Formula, Space group, Case, Method, Remark, Result
YZr26P27, Fm-3m, -, r²SCAN, -, energy of formation -1.52 eV/atom
Ni4Ga3Ge, R3, -, GGA-PBEsol, -, phonon-limited resistivity at 300 K along the best direction 11.83 μΩ cm; ratio of the highest to the lowest resistivity by direction 1.13; phonon-limited resistivity at 77 K by Ziman's formula 1.93 μΩ cm; rise of the phonon-limited resistivity with temperature at 300 K 0.364 % per K; Drude lifetime of the electrons at 300 K 22.6 fs; plasma energy in PBEsol 4.11 eV
Ca8ZrTi7Te8O48, "P312, trigonal", -, r2SCANh, -, calculated band gap with spin-orbit coupling 4.05 eV; density 4.55 g/cm³; energy above competing phases 9 meV/atom
Sr4Zn3Ga, "Pmm2, orthorhombic", (001) facet, r²SCAN, "on the first side of (001), N next to Sr, H to Sr and Zn", barrier to splitting adsorbed NH3 in r2SCAN 0.84 eV; barrier to splitting gaseous NH3 in r2SCAN 0.18 eV; energy of NH3's fragments side by side in r2SCAN -1.66 eV; transition-state energy for splitting NH3 in r2SCAN 0.184 eV